{"formula": "In6TeSe2S3", "sg": "P3m1", "xc": "SCAN+rVV10", "median energy of optical transitions [eV]": 4.523}
{"formula": "CuTa2O6", "sg": "P4_2/mnm", "xc": "PBEsol+SOC", "highest spin magnetic moment among all atomic sites [μB]": 0.608, "maximum absolute local orbital moment [μB]": 0.067}
{"formula": "Mg5NiIn", "sg": "P4/mmm", "case": "-1.5% equibiaxial strain in (001)", "xc": "PET-OMat-S (machine-learned potential)", "strain energy per atom [meV/atom]": 1.848, "average in-plane stress (tensile positive) [GPa]": -0.909}
{"formula": "C4H4GaI3N2", "sg": "P-1", "case": "+1.6% equibiaxial strain in (001)", "xc": "LDA", "effective mass of electrons [mₑ]": 4.60}
{"formula": "CaTiSeO6", "sg": "P312", "xc": "HSE06", "theoretical Eg (direct) [eV]": 4.100}
{"formula": "CdAl4P4S", "sg": "R3m", "xc": "PET-OMat-S (machine-learned potential)", "c44 [GPa]": 35.82, "ν_VRH": 0.273, "polycrystalline P-wave velocity [km s⁻¹]": 6.738, "shear sound speed (polycrystalline) [km s⁻¹]": 3.763, "elastic Debye temperature θD [K]": 447.1}
{"formula": "Pb4GeSe4Te", "sg": "R3m", "xc": "PET-OMAD-S (machine-learned potential)", "lowest q = 0 optical phonon frequency ν_opt (minus sign if imaginary) [cm⁻¹]": 27.29}
{"formula": "Ni3Al4", "sg": "R-3m", "xc": "r²SCAN", "crystal density [g/cm^3]": 4.704, "mean nearest-neighbour distance [Å]": 2.398, "length of lattice vector a [Å]": 3.699, "unit-cell edge length c [Å]": 25.39, "mean distance between the Al site and its first-shell neighbors [Å]": 2.490}
{"formula": "Fe2VCSn", "sg": "P4/mmm", "xc": "r²SCAN", "remark": "not the ground state", "net spin moment [Bohr magnetons per atom]": 0.9}
{"formula": "Ca2NCl", "sg": "R-3m", "case": "shear strain of +4.5% between the [1-100] and [11-20] directions", "xc": "PBEsol", "remark": "doubtful", "effective mass of electrons [mₑ]": 0.56}
{"formula": "Na5BiO5", "sg": "C2/m", "xc": "SevenNet-0 (machine-learned potential)", "remark": "without LO-TO splitting", "maximum zone-center phonon frequency (no LO-TO splitting) [cm⁻¹]": 518}
{"formula": "HfNb3N4", "sg": "C2/m", "xc": "PBEsol", "electronic density of states near the Fermi level (within about 0.2 eV) [states/eV per atom]": 0.376}